Computed values

Gd4NiCr2TiO12 (P-1) was studied in PBEsol, where its bulk modulus B_0 equals 195 GPa.
Within r2SCAN, MnAlSi2 (P21/m) is found to have a volume per atom of 15 Å3/atom.
Zr3MoN5 (P21/m) was studied in r2SCAN, where its magnetic moment equals 0.0 μ_B/atom.
MnVSe3F (Cm) was studied in r2SCAN+rVV10, where its volume per atom equals 19 Å3/atom.
Si3O4N2H2 (C2/c) was studied in r2SCAN+rVV10, where its bulk modulus B_0 equals 45 GPa.
Within r2SCAN+rVV10, Rb2HfTaTe6 (Fm-3m) is found to have a bulk modulus B_0 of 51 GPa.
Within r2SCAN+rVV10, NbNi2P2 (P-3m1) is found to have a mass density of 6.76 g/cm³, a cohesive energy of 5.50 eV per atom and a DOS at the Fermi level of 0.602 per eV per atom.
The (101) surface of CaSc2O4 (Pmmn) was studied in r2SCAN, where its surface energy equals 1.2 J/m^2.
SrCuIn5 (C2/c) was studied in r2SCAN, where its ΔE_f equals -0.3 eV per atom.
MgNiFeRuO6 (R3) was studied in r2SCAN, where its net magnetization μ₀M with unconstrained spin directions equals 0.22 T and its net moment per magnetic atom from an unconstrained noncollinear calculation equals 0.62 Bohr magnetons.
MgIn2GeN4 (I-42m) was studied in HSE06, where its computed smallest direct gap equals 1.95 eV.
Mn2Al9 (C2/m) was studied in r2SCAN, where its shear modulus of elasticity equals 61 GPa and its Young's modulus (Y) equals 149 GPa.
Within r2SCAN, Mg2ZrO3 (P-4m2) is found to have a magnetic moment of 0.0 μ_B/atom.
Mn2CrOsO6 (R3) was studied in r2SCAN+U, where its bulk modulus B_0 equals 202 GPa.
GaCrGeS5 (Cmc21) was studied in r2SCAN+rVV10, where its mass density equals 3.25 g/cm³, its formation energy ΔE_cp relative to the most competing phases equals 37 meV atom⁻¹ and its cohesive energy equals 3.98 eV per atom.
Y2Zn2TaN5 (P1) was studied in r2SCAN, where its volume per atom equals 13 Å3/atom.
Within r2SCAN+U, CuFeGa4O8 (P-1) is found to have a ΔE_f of -1.9 eV per atom.
Within r2SCAN+rVV10, BaHg3Sc2Os2O12 (Pn-3) is found to have an energy gain of noncollinear order over the lowest collinear state of 5.4 meV per magnetic atom, an energy gain of noncollinear order at fixed geometry of 5.7 meV per magnetic atom, an energy gain of noncoplanar order over the lowest coplanar or collinear state of 0.0 meV per magnetic atom, an E(trial's own order) − E(lowest order found, collinear or not) of 11.5 meV per magnetic atom, a ∠(S_i, S_j) for the closest spins that are neither parallel nor antiparallel of 90 deg and a net moment per magnetic atom from an unconstrained noncollinear calculation of 0.00 Bohr magnetons.
Within r2SCAN, MnN (manganese mononitride) (P63/mmc) is found to have a maximum local moment m_max of 3.19 Bohr magnetons, a saturation magnetisation μ_0M_s of 0.00 T, an absolute spin polarisation at the Fermi level of 0.00 % and an energy by which FM order is favored over the best competing order of -41 meV per magnetic atom. Experimentally, MnN (θ, tetragonally distorted rocksalt, I4/mmm) has an ordered moment of 3.3 μB (for Mn, 298 K, neutron powder diffraction).
Within r2SCAN, NbSiO4 (P1) is found to have a mass density of 3.77 g/cm³, a formation energy ΔE_cp relative to the most competing phases of 40 meV atom⁻¹, a cohesive energy of 6.61 eV per atom and a DOS at the Fermi level of 0.08 per eV per atom.
Bi2VO4 (C2/m) was studied in r2SCAN+U+rVV10, where its mass density equals 7.56 g/cm³, its formation energy ΔE_cp relative to the most competing phases equals 50 meV atom⁻¹ and its DOS at the Fermi level equals 0.06 per eV per atom.
Within r2SCAN, LaGaWO6 (R3) is found to have a mass density of 7.14 g/cm³, a formation energy ΔE_cp relative to the most competing phases of 131 meV atom⁻¹ and a cohesive energy of 6.17 eV per atom.
BaFe4O7 (P-31c) was studied in r2SCAN+U, where its mass density equals 4.91 g/cm³.
Within r2SCAN, tetragonal Pt2MnGa is found to have a maximum local moment m_max of 3.99 Bohr magnetons, a saturation magnetisation μ_0M_s of 0.87 T, an absolute spin polarisation at the Fermi level of 18 % and an energy by which FM order is favored over the best competing order of 51 meV per magnetic atom.
NaTlMgTiNbTe5 (Pm) was studied in r2SCAN (remark: the magnetic order is undecided), where its maximum local moment m_max equals 1.01 Bohr magnetons, its saturation magnetisation μ_0M_s equals 0.05 T, its absolute spin polarisation at the Fermi level equals 69 % and its energy by which FM order is favored over the best competing order equals 0.0 meV per magnetic atom.
Within spin-polarised G0W0@r2SCAN, SrPbLaFeO6 (P21) (start: r²SCAN) is found to have a lowest empty d level relative to the conduction band minimum (G0W0 on top of r²SCAN) of 0.00 eV.
K16LiV8Mn7H48 (P-3m1) was studied in r2SCAN+rVV10, where its mass density equals 2.40 g/cm³, its formation energy ΔE_cp relative to the most competing phases equals 12 meV atom⁻¹, its cohesive energy equals 2.67 eV per atom and its DOS at the Fermi level equals 0.02 per eV per atom.
Within r2SCAN, Mg2RhAs (P63/mmc) is found to have a shear modulus of elasticity of 44.6 GPa and a Young's modulus (Y) of 116 GPa.
La3Nb2Ge2 (Pmma) was studied in r2SCAN, where its maximum local moment m_max equals 0.21 Bohr magnetons, its saturation magnetisation μ_0M_s equals 0.00 T and its absolute spin polarisation at the Fermi level equals 0.00 %.
TiIn2Sn (Pmma) was studied in r2SCAN, where its volume per atom equals 23 Å3/atom.
Within r2SCAN+U, BaMnCrO6 (Pc) is found to have a volume per atom of 14 Å3/atom.
GaBN2 (Pm) was studied in r2SCAN, where its magnetic moment equals 0.0 μ_B/atom.